{"formula": "Y2MoAl3", "sg": "R-3m", "xc": "DFT (r2SCAN)", "logarithmic derivative of the magnetic moment with respect to volume": 5.32, "bulk modulus [GPa]": 95.1}
{"formula": "Sr2NiP2", "sg": "C2/m, #12", "xc": "DFT (r2SCAN)", "interband ε_2 at 3 eV": 6.5, "interband ε_2 at 5 eV": 5.6}